Computed values

formula & symmetry & method & distance between the nearest phosphorus and oxygen atoms [Å] & distance between the nearest zinc and oxygen atoms [Å] & distance between the nearest calcium and oxygen atoms [Å] \\
\hline
CaZn$_{2}$(PO$_{4}$)$_{2}$ & P$\bar{1}$ & r²SCAN & 1.51 & 1.91 & 2.33 \\